Simulation summary

Ga_Hf defect near the interface between amorphous HfO$_{2}$ and the amorphous InGa$_{3}$Zn$_{2}$O$_{8}$ beneath it, interface 2, depth 0.8 Å into a-HfO$_{2}$, 6 oxygen neighbors / TASK (remark: one site in one model; involves a charge at which the stack's own anions bond to each other; the same calculation in HSE06 missed its lab check) / E$_{t}$ − E$_{v}$ (+1/-1), a-InGa$_{3}$Zn$_{2}$O$_{8}$ 0.19 eV
interstitial O near the a-Al$_{2}$O$_{3}$/a-InGa$_{3}$Zn$_{2}$O$_{8}$ interface, 4.4 Å inward from interface 1 in amorphous InGa$_{3}$Zn$_{2}$O$_{8}$, bonded to 1 In + 2 O at q = +2 and to 1 Ga + 1 In + 1 Zn at q = -2 / r²SCAN (remark: one site in one model; the glass itself may hold the carrier; the defect moves or rebonds away from this site; its depth differs with its charge; the same calculation in HSE06 missed its lab check) / E$_{t}$ − E$_{v}$ (0/-2), a-InGa$_{3}$Zn$_{2}$O$_{8}$ 0.65 eV